K₆CuSi₂O₈ [P1̄] / HSE / unit-cell edge length a: 6.237 Å / b-axis lattice constant: 6.712 Å / lattice constant c: 7.543 Å
pyrochlore-type indium disilicate, Pt substitutional on Si (PtSi), 1 in 8 / HSE / computed widest band gap in the vicinity of the Fermi level: 3.540 eV / computed E_gap (HOMO-LUMO): 3.540 eV